First-principles data

## tetragonal Sr5Sb3F (I4/mcm, tetragonal), CB electrons
HSE06 with spin–orbit coupling results
maximum power factor divided by relaxation time at room temperature with a Seebeck coefficient magnitude of at least 100 μV/K: 9.7 ×10¹⁰ W/(m K² s)

## MgBeTe2 (P-4m2)
r2SCAN and r2SCAN+rVV10 results
highest polar longitudinal optical phonon frequency: 468 1/cm

## monoclinic Au2CaF12 (C2, monoclinic), p-type carriers
HSE06 with spin–orbit coupling results
remark: The holes are so heavy that they may hop rather than move in bands, which the calculation assumes
Seebeck coefficient S at room temperature and doping concentration 1e+18 cm⁻³: 839 μV K⁻¹
Seebeck coefficient S at room temperature and doping concentration 1e+19 cm⁻³: 640 μV K⁻¹
Seebeck coefficient S at room temperature and doping concentration 1e+20 cm⁻³: 442 μV K⁻¹
Seebeck coefficient S at room temperature and doping concentration 1e+21 cm⁻³: 244 μV K⁻¹

## tetragonal ordered Ga0.5Al0.5P (P-4m2, tetragonal), p-type carriers
HSE06 with spin–orbit coupling results
Seebeck coefficient S at T = 600 K and doping concentration 1e+18 cm⁻³: 652 μV K⁻¹
Seebeck coefficient S at T = 600 K and doping concentration 1e+19 cm⁻³: 454 μV K⁻¹
Seebeck coefficient S at T = 600 K and doping concentration 1e+20 cm⁻³: 262 μV K⁻¹
Seebeck coefficient S at T = 600 K and doping concentration 1e+21 cm⁻³: 98 μV K⁻¹

## orthorhombic Al2CaSiN4 (Pmn21, orthorhombic), T = 600 K
r²SCAN results
κ_lat (a axis): 16 W/mK
lattice thermal conductivity along [010]: 10 W/mK
lattice thermal conductivity along the c axis: 16 W/mK

## monoclinic VSnCa2O6 (P21/c, monoclinic), T = 600 K
r2SCAN+U results
κ_lat (a axis): 3.4 W/mK
lattice thermal conductivity along [010]: 3.2 W/mK
lattice thermal conductivity along the c axis: 3.6 W/mK

## orthorhombic AlBi3O6 (Cmc21, orthorhombic)
r²SCAN results
ferroelectric switching barrier (upper bound): 303 meV/atom
upper bound on the polar well depth: -4.0 meV/atom
upper limit on the intrinsic ferroelectric switching field E_sw: 534 MV/cm
energy of the nonpolar reference structure relative to the polar phase: 193 meV/atom

## monoclinic MnBaSe2 (P21/c, monoclinic)
r2SCAN+rVV10 results
r.m.s. amplitude of vibration of selenium parallel to the a axis at 298 K: 0.125 Å
r.m.s. amplitude of vibration of selenium parallel to the b axis at 298 K: 0.124 Å
rms vibrational amplitude of selenium in the c direction at 298 K: 0.121 Å

## half-Heusler HfPdSn (F-43m)
r²SCAN results
F_vib including zero-point energy at 50 K: 26 meV/atom
F_vib including zero-point energy at 100 K: 21 meV/atom
F_vib including zero-point energy at 200 K: 0.0 meV/atom
F_vib including zero-point energy at 298 K: -33 meV/atom
F_vib including zero-point energy at 600 K: -177 meV/atom
F_vib including zero-point energy at 1000 K: -427 meV/atom

## rhombohedral K2PtI6O18 (R-3, rhombohedral), p-type carriers
r2SCAN with spin–orbit coupling results
remark: The holes are so heavy that they may hop rather than move in bands, which the calculation assumes
Seebeck coefficient S at T = 600 K and doping concentration 1e+18 cm⁻³: 728 μV K⁻¹
Seebeck coefficient S at T = 600 K and doping concentration 1e+19 cm⁻³: 529 μV K⁻¹
Seebeck coefficient S at T = 600 K and doping concentration 1e+20 cm⁻³: 330 μV K⁻¹
Seebeck coefficient S at T = 600 K and doping concentration 1e+21 cm⁻³: 121 μV K⁻¹

## BaSnSi3O9 (P-6c2)
r²SCAN results
thermal pressure coefficient along the a axis at room temperature: 1.1 MPa/K
b-axis thermal pressure coefficient at room temperature: 1.1 MPa/K
thermal pressure coefficient along the c axis at room temperature: 0.49 MPa/K

## NaGaSiO4 (P63)
r²SCAN results
remark: signs depend on the cell's orientation
NLO coefficient d33: 0.27 pm/V
NLO coefficient d31: 0.02 pm/V

## CsH5P2O6 (C2/c), holes
r2SCAN with spin–orbit coupling results
remark: The holes are so heavy that they may hop rather than move in bands, which the calculation assumes
Seebeck coefficient S at room temperature and doping concentration 1e+18 cm⁻³: 741 μV K⁻¹
Seebeck coefficient S at room temperature and doping concentration 1e+19 cm⁻³: 542 μV K⁻¹
Seebeck coefficient S at room temperature and doping concentration 1e+20 cm⁻³: 344 μV K⁻¹
Seebeck coefficient S at room temperature and doping concentration 1e+21 cm⁻³: 146 μV K⁻¹

## PbSb2Te4 (R-3m)
HSE06 with spin–orbit coupling results
intrinsic thermopower at room temperature with a scattering rate proportional to the density of states: -39 μV K⁻¹
intrinsic thermopower at 600 K with a scattering rate proportional to the density of states: -58 μV K⁻¹
intrinsic thermopower at 900 K with a scattering rate proportional to the density of states: -57 μV K⁻¹

## cubic Pd20Y3P6 (Fm-3m, cubic)
r²SCAN results
phonon energy at which the cumulative resistivity at 77 K reaches 50% of its total: 8.9 meV

## cubic Cr4FeCuSe8 (F-43m, cubic), T = 600 K
r²SCAN results
phonon frequency at 50% of cumulative κ_lat (grain size 100 nm): 55 1/cm
phonon frequency at 90% of cumulative κ_lat (grain size 100 nm): 114 1/cm

## rhombohedral yttrium oxyfluoride, T = 600 K
r²SCAN results
κ_lat (a axis): 4.2 W/mK
lattice thermal conductivity along [010]: 4.2 W/mK
lattice thermal conductivity along the c axis: 3.0 W/mK

## BiGeSbO6 (P312)
r²SCAN results
remark: signs depend on the cell's orientation
piezoelectric modulus e14: 0.06 C/m²
piezoelectric modulus e22: -0.28 C/m²

## tetragonal magnesium cobalt hydride, T = 300 K
r²SCAN results
κ_lat (a axis): 9.4 W/mK
lattice thermal conductivity along [010]: 9.4 W/mK
lattice thermal conductivity along the c axis: 7.9 W/mK

## tetragonal MgSrSbF (P4/nmm, tetragonal), T = 600 K
r²SCAN results
ω at 50% κ_ph accumulation: 53 1/cm
ω at 90% κ_ph accumulation: 220 1/cm

## tetragonal CrGeSbO6 (P42nm, tetragonal)
r2SCAN+U results
Cr-projected mean phonon frequency: 333 1/cm
Ge-projected mean phonon frequency: 276 1/cm
Sb-projected mean phonon frequency: 246 1/cm
O-projected mean phonon frequency: 507 1/cm

## β-strontium cyanamide, p-type carriers
r2SCAN with spin–orbit coupling results
Seebeck coefficient S at room temperature and doping concentration 1e+18 cm⁻³: 597 μV K⁻¹
Seebeck coefficient S at room temperature and doping concentration 1e+19 cm⁻³: 401 μV K⁻¹
Seebeck coefficient S at room temperature and doping concentration 1e+20 cm⁻³: 215 μV K⁻¹
Seebeck coefficient S at room temperature and doping concentration 1e+21 cm⁻³: 80 μV K⁻¹

## monoclinic Ag5YBa2Se6 (C2/m, monoclinic), T = 300 K
r2SCAN+rVV10 results
κ_lat (a axis): 0.55 W/mK
lattice thermal conductivity along [010]: 0.65 W/mK
lattice thermal conductivity along the c axis: 0.53 W/mK

## pyrochlore erbium ruthenate
r²SCAN results
F_vib including zero-point energy at 50 K: 65 meV/atom
F_vib including zero-point energy at 100 K: 64 meV/atom
F_vib including zero-point energy at 200 K: 54 meV/atom
F_vib including zero-point energy at 298 K: 37 meV/atom
F_vib including zero-point energy at 600 K: -50 meV/atom
F_vib including zero-point energy at 1000 K: -222 meV/atom